Computed values

Nb4SnGeB2 [P-6m2, No. 187] by r2SCAN → nearest neighbours (Nb–B) 2.27 Å, nearest neighbours (Nb–Ge) 2.70 Å, nearest neighbours (Nb–Sn) 2.96 Å
LaMgNi10 [Pmmm] by r2SCAN → quadrupole coupling size (Mg) 8.34 MHz, highest NQR line (Mg) 2.49 MHz
Fr2K5O2Cl3 [I4/mmm] by r2SCAN+rVV10 shifted to the HSE06 gap → refractive index at long wavelengths 1.66, electronic permittivity 2.77, refractive index at 589 nm 1.73, birefringence at long wavelengths 0.114, birefringence at 589 nm 0.195, onset of direct absorption at 1 per μm 2.30 eV
NaZn3(H2AsO4)(AsO4)2 [C2/c] by r2SCAN → mean Bader charge (Na) 0.89 e, mean Bader charge (Zn) 1.44 e, mean Bader charge (H) 0.67 e, mean Bader charge (As) 2.84 e, mean Bader charge (O) -1.26 e
LiV2O5 [Pmn21] by r2SCAN+U → mean Bader charge (Li) 0.93 e, mean Bader charge (V) 2.23 e, mean Bader charge (O) -1.08 e
Na3Sc2TiTe6 [C2/m] by r2SCAN+rVV10 shifted to the HSE06 gap → calculated onset above band gap 0.07 eV, onset of direct absorption at 10 per μm 2.02 eV, direct absorption at 589 nm 12 per μm, efficiency of an ideal solar cell 0.5 μm thick by direct absorption 29.6 %
Ni5O6 [C2/m, No. 12] by HSE06 → calculated band gap 1.6 eV
Tl2PmTbS4 [P2/m, No. 10] by r2SCAN+rVV10 (remark: 4f levels left out) → energy above hull 2 meV/atom, density 6.57 g/cm³, formation energy with spin-orbit coupling -1.677 eV/atom
Y3Pt2Sn3 [P-62m, No. 189] by r2SCAN → electrons per atom (filled shells, Y 4d) 2.1, band centre from the Fermi level (filled shells, Y 4d) -2.84 eV, electrons per atom (filled shells, Pt 5d) 9.0, band centre from the Fermi level (filled shells, Pt 5d) -3.63 eV, electrons per atom (filled shells, Sn 5s) 1.4, band centre from the Fermi level (filled shells, Sn 5s) -7.56 eV
TaVW6 [P4/mmm, No. 123] by r2SCAN → electrons per atom (filled shells, Ta 5d) 4.0, band centre from the Fermi level (filled shells, Ta 5d) -2.59 eV, electrons per atom (filled shells, V 3d) 3.9, band centre from the Fermi level (filled shells, V 3d) -1.72 eV, electrons per atom (filled shells, W 5d) 5.0, band centre from the Fermi level (filled shells, W 5d) -2.65 eV
ZrNi15Ge4 [P4/mmm, No. 123] by r2SCAN → mean Bader basin volume (Zr) 11.7 Å³, mean Bader basin volume (Ni) 11.1 Å³, mean Bader basin volume (Ge) 12.5 Å³
K3Ce2PuTe6 [C2/m, No. 12] by r2SCAN+rVV10 → formation energy -1.6 eV per atom
Hf4ZnGa10Al [P4mm, No. 99] by r2SCAN → colour CIELAB (L*) 82, colour CIELAB (a*) 0.00, colour CIELAB (b*) -1, colour CIELAB (C*) 1
Mg30AlVO32 [P4/mmm, No. 123] by r2SCAN+U → states at the Fermi level per eV per atom of its element (Al 3p) 0.008, states at the Fermi level per eV per atom of its element (V 3d) 0.061, states at the Fermi level per eV per atom of its element (O 2p) 0.006
Ba2Ag2CuZnF14 [C2/c, No. 15] by r2SCAN+U → mean Bader basin volume (Ag) 12.3 Å³, mean Bader basin volume (Ba) 23.0 Å³, mean Bader basin volume (Cu) 9.0 Å³, mean Bader basin volume (Zn) 9.3 Å³, mean Bader basin volume (F) 13.2 Å³
Ce4Ge5Si2 [P2/m, No. 10] by r2SCAN → volume 23 Å³ per atom
Cu2ScS3 [C2/m, No. 12] by r2SCAN → mean Bader basin volume (Cu) 12.9 Å³, mean Bader basin volume (Sc) 10.1 Å³, mean Bader basin volume (S) 25.1 Å³
C18H28F6O6Zn [P-1, No. 2] by r2SCAN+rVV10 → mean Bader charge (Zn) 1.46 e, mean Bader charge (H) 0.07 e, mean Bader charge (C) 0.45 e, mean Bader charge (O) -1.21 e, mean Bader charge (F) -0.68 e
TlFe3(CO3)4 [C2] by HSE06 → sizes of the largest moments within atomic spheres (Fe) 4.05 μB
cubic LaGaO3 by r2SCAN → field gradient Vzz (La) 0.00 ×10²¹ V/m², field gradient Vzz (Ga) 0.00 ×10²¹ V/m², field gradient Vzz (O) 4.04 ×10²¹ V/m², field gradient's asymmetry (O) 0.00, quadrupole coupling size (O) 2.50 MHz, highest NQR line (O) 0.750 MHz
LiSrTeBr [R-3m, No. 166] by HSE06 → calculated band gap 3.6 eV
TaNb14Rh [Cmmm, No. 65] by r2SCAN → interband ε2 (3 eV) 18, interband ε2 (5 eV) 18
Ca2Cu2ZrS5 [C2/m] by r2SCAN → energy above hull 11 meV/atom, cohesive energy 4.83 eV/atom, density 3.93 g/cm³
CaNi2P2 [P4/nmm] by r2SCAN → formation energy -0.9 eV per atom